r2SCAN+rVV10 run on Sb4Se3 [#166] finished: elastic shear modulus = 21 GPa, modulus of elasticity in tension = 52 GPa
r2SCAN+rVV10 run on Rb4MgO3 [#14] finished: ΔHf = -1.55 eV atom⁻¹
r2SCAN with spin-orbit coupling run on ordered In0.5Ga0.5As [#26] finished: valley splitting energy at the top of the valence band with the r2SCAN meta-GGA = 0.000 meV
DFT (r2SCAN) run on Ni3Ga3Bi [#164] finished: ΔHf = -0.29 eV atom⁻¹